low-density a-InGaZnO₄ (ρ = 5.53 g/cm³), O atom (bonded to 2 In and 2 Zn; 2.95 Å from the defect) at an O vacancy holding one H (charge -1; as H on metal; the missing O was bonded to 1 In and 2 Ga; nearest metals Ga at 1.6 Å, In at 2.3 Å, Ga at 2.6 Å, Zn at 3.5 Å and Ga at 3.5 Å) / LAK on r²SCAN geometries (remark: such values missed their lab check; a learned potential made the glass; metals trap two of the electrons, and in HSE06 such forms are almost never as stable as charge +1; includes a lasting rearrangement of the glass) / C_Q(¹⁷O): -3.86 MHz
Mo(110)-(2×1)-O (0.5 ML, threefold hollow sites), reaction Hf(NMe2)4 → Hf(NMe2)3* + NMe2* (Hf(NMe2)4 = tetrakis(dimethylamido)hafnium), 1.12 nm² periodic slab model / optB88-vdW//r²SCAN+rVV10 (remark: not checked against measurements) / energy change of reaction from isolated reactants to adsorbed products: -3.15 eV
amorphous 2:1:2 indium-gallium-zinc oxide, O atom (bonded to 2 In and 2 Zn; 2.75 Å from the defect) at interstitial H (charge -1; as a hydroxyl; nearest metals Zn at 2.5 Å, In at 2.6 Å, Ga at 2.6 Å, Zn at 2.6 Å and Zn at 2.7 Å) / r2SCAN (remark: such values missed their lab check; a learned potential made the glass; it may ionize in a larger cell; metals trap two of the electrons, and in HSE06 such forms are almost never as stable as charge +1) / C_Q(¹⁷O): 2.32 MHz / asymmetry ηQ of the quadrupole coupling tensor: 0.57
gas-phase dissociative ionization e⁻ + MoCl3(NEtMe) → MoCl3 + NEtMe⁺ (rearranged) + 2 e⁻ / ωB97M-V//ωB97X-D3(BJ) (remark: not checked against measurements) / thermodynamic energy threshold E_thr at 0 K: 7.99 eV
O-vacancy defect near the interface between Si₄O₅N₂ and Si(001), 0.3 Å into the amorphous Si4O5N2 from interface 1, total charge 0, reaction: Si-Si + H2O → Si-OH + H-Si / HISS (remark: one path at one site in one model; an end point may not be fully relaxed; the path dips below its start; not checked against measurements) / energy of the initial state with respect to the neutral site plus free H₂O: 1.24 eV
PtAl2 [Fm-3m], F trapped at a vacancy of Pt, F next to 2 Al / PBEsol on rescaled r²SCAN geometries (remark: not checked against measurements; a lower, broken-up form of the interstitial isn't counted) / binding energy of interstitial fluorine to the vacancy excluding ZPE (positive for attraction): 2.29 eV / Eb(F–vacancy) for interstitial F (positive = bound, incl. r²SCAN ZPE): 2.30 eV
gaseous HfCpCl2, name: dichloro(cyclopentadienyl)hafnium / PBE0-D3(BJ)//ωB97X-D3(BJ) (remark: not checked against measurements; a ground state's spin is unsure) / AEA: 0.68 eV / anion vertical electron detachment energy (VEDE): 0.81 eV
hydroxylated α-cristobalite SiO₂(101) with 4.9 single silanols per nm², reaction O-SiMe2(NMe2)* + iPrOH → O-SiMe2(OiPr)* + HNMe2 (co-reactant's ligand exchange; following O-H* + SiMe2(NMe2)2 → O-SiMe2(NMe2)* + HNMe2; the grafted Si is bonded to one O of the surface), 1.63 nm² simulation cell / r²SCAN+rVV10 (remark: this method missed its lab check on barriers; a higher saddle may lie on the way) / forward reaction barrier from the adsorbed state: 1.39 eV / ETS relative to separated reactants: 0.45 eV / reverse activation energy from the adsorbed products: 1.26 eV
Ta2N [P-31m], dissolved Mn, rich limits set by the pure elements or spontaneous vacancies, ignoring other compounds / RPBE on r²SCAN geometries (remark: not checked against measurements) / equilibrium interstitial diffusion activation energy Q in the Ta-rich limit, measured from its lowest-energy site: 4.78 eV / equilibrium interstitial diffusion activation energy Q in the N-rich limit, measured from its lowest-energy site: 5.96 eV
wurtzite AlN with 50% Sc on the cation sublattice, the Sc atoms filling neighboring basal planes in turn, no external stress, supercell composition Al₂₄Sc₂₄N₄₈ / HSE06 (remark: the same calculation in r2SCAN+rVV10 missed its lab check) / squared thickness-mode coupling factor k_t²: 11.5 %
dissociative electron capture by gaseous InHBr to give InBr⁻ and atomic hydrogen / B2GP-PLYP-D3(BJ)//ωB97X-D3(BJ) (remark: not checked against measurements) / thermodynamic energy threshold E_thr at 0 K: 0.16 eV
loss of one O atom from adsorbed CO₂ to the Al/Ni-terminated NiAl(110) surface, leaving CO* and O* / RPBE//rev-vdW-DF2 (remark: not checked against measurements) / ΔrE for separately adsorbed species: -0.76 eV
NiI adsorbed on δ-Ni₂Si(100) (b < a < c setting) with Ni termination / rev-vdW-DF2 / net Bader charge of the adsorbate: -0.28 e / work function shift on adsorption at 1 adsorbate per 1.05 nm²: -0.10 eV / top harmonic vibrational frequency of the adsorbed species: 211 cm⁻¹
reaction Ru(EtCp)2(g) + SiH3N(CH3)2(g) → RuSi(s) + 2 cyclo[C(CHCH3)CHCHCHCH](g) + CH3NCH2(g) + 3 H2(g) / rev-vdW-DF2 (remark: this method missed its lab check, putting depositions too far uphill) / ΔEel for the reaction: 2.53 eV / ΔG_rxn (200 °C, each gas at 1 bar): -0.78 eV / ΔG_rxn (300 °C, each gas at 1 bar): -1.35 eV / ΔG_rxn (400 °C, each gas at 1 bar): -1.93 eV
B_Al–Sc_Al defect pair at the (112̄0) 180° domain wall in wurtzite AlN, armchair wall between inversion domains, defect charge 0, coordinates (0.333, 0.667, 0) and (-0.333, 0.333, -0.5) referred to the nonpolar parent cell, one complex in 107 Å² of wall / HSE06 on r²SCAN+rVV10 geometries (remark: not checked against measurements) / E_bind (defect–wall, positive when attractive): 0.106 eV / absolute value of the defect energy difference between the two domains: 0.092 eV
SiO₂ on polar 4H-SiC surfaces, C atom (bonded to 1 C at 1.66 Å and 3 Si at 1.92 to 1.93 Å; bonded to the added C; 5.8 Å into the 4H-SiC from the interface at the C face (000-1) of 4H-SiC) at C on Si's site (charge 0; 6.4 Å into the 4H-SiC from the interface at the C face (000-1) of 4H-SiC) in a stack / r²SCAN ΔSCF on HSE06 geometries (remark: atoms' shifts narrowly missed their lab check; one small model of the interface) / ΔEB(C 1s) relative to the mean EB inside the 4H-SiC without the defect: 0.62 eV
single Cl-for-Al substitution 2.5 Å under the mixed Al–Sc termination of Al₃Sc(111) / rev-vdW-DF2 / height h of Cl above the top atoms of the bare surface: -2.29 Å / displacement Δr of Cl from its nominal lattice site: 0.39 Å / nearest-neighbor Cl–Sc distance: 2.59 Å / nearest-neighbor Cl–Al distance: 2.83 Å / partial charge on Cl from Bader analysis: -0.96 e / Δr_max (host atoms): 0.37 Å
alpha-alumina, tungsten at the aluminum position, direction-averaged, q = +3, n_def = 1e20 cm⁻³, carrier-phonon scattering not included / PBEsol (partly with r²SCAN force constants) + T-matrix and Boltzmann transport (remark: the same calculation in r2SCAN missed its lab check on dopants that give free carriers; the defect's scattering is probably a little low) / lattice thermal conductivity κL at 200 K: 31.8 W/mK / lattice thermal conductivity κL at 400 K: 17.3 W/mK / lattice thermal conductivity κL at 600 K: 12.4 W/mK
a-SiO₂ with OH:Si = 1:6 (Si₃₆O₇₅H₆ cell), reaction Si-OH + HF → Si-F + H2O of one molecule with one Si-OH bond, single reaction site chosen for low E_product, 1.6 Å bond, first shell of attacked Si: 4 O, of leaving O: 1 H and 1 Si, θ(Si–O–H) = 118° / r²SCAN+rVV10 (remark: this method missed its lab check on reaction energies; the glass is a bond-switching model) / Gibbs energy of reaction ΔrG (25 °C, by-product as a free gas, all partial pressures 1 bar): -0.41 eV / Gibbs energy of reaction ΔrG (400 °C, by-product as a free gas, all partial pressures 1 bar): -0.46 eV / Gibbs energy of reaction ΔrG (900 °C, by-product as a free gas, all partial pressures 1 bar): -0.50 eV
clean Ru(0001), MoO2Cl2 adsorbed on a full inhibitor layer of butylphosphonic acid (bound by BuPO3H2 → PC4H10O3* + ½ H2; 5.7 per nm²), less one molecule per cell,, A = 1.57 nm², P = 10 Pa / transition-state theory on r²SCAN+rVV10 (remark: not checked against measurements; the reference layer relaxed to a lower form; with estimated vibrations) / log₁₀ of the equilibrium fractional surface coverage of the undissociated molecule at 400 °C, reactions excluded: 0.0
In-Ga-O in the amorphous phase (In:Ga at. ratio 1:5), Ga atom (neighbours O at 1.84, 1.89, 1.96, 2.00 and 2.03 Å; nearest metal Ga at 3.07 Å; 2.43 Å from the defect) at interstitial H (charge +1; as a hydroxyl; nearest metals Ga at 2.3 Å, Ga at 2.4 Å, Ga at 2.5 Å, Ga at 2.8 Å and Ga at 3.4 Å) / r2SCAN (remark: such values missed their lab check; a learned potential made the glass; includes a lasting rearrangement of the glass) / quadrupole interaction constant C_Q of the ⁷¹Ga nucleus: -17.9 MHz / asymmetry ηQ of the quadrupole coupling tensor: 0.65
antipolar orthorhombic (Pbca) Hf0.5Zr0.5O2 with Gd on 6.25% of the cation sites and compensating vacancies on 1.56% of the O sites, clamped to the polar phase's (111) plane at -2% biaxial strain, in its own lowest orientation, one quasi-random Hf15Zr15Gd2O63 cell / r2SCAN (remark: not checked against measurements; 4f levels left out) / theoretical band gap Eg (counting any defect levels): 3.89 eV
silicon carbide [P6₃mc], substitutional Ti on the Si site at the (4,2) single Shockley stacking fault on the (0001) plane, 6H polytype, Zhdanov notation read towards the Si face, charge state 0 / r2SCAN (remark: not checked against measurements) / segregation energy at the site closest to the fault plane (negative = bound): 0.081 eV / E_seg at the most stable site near the fault, negative for binding: -0.006 eV
NO* on Al/Ir-terminated IrAl(110) / detailed balance with unit sticking on rev-vdW-DF2 (remark: this method missed its lab check on binding energies) / log10 of the desorption rate constant in s⁻¹ at 200 °C: -4.4 / log10 of the desorption rate constant in s⁻¹ at 300 °C: -0.9 / log10 of the desorption rate constant in s⁻¹ at 400 °C: 1.6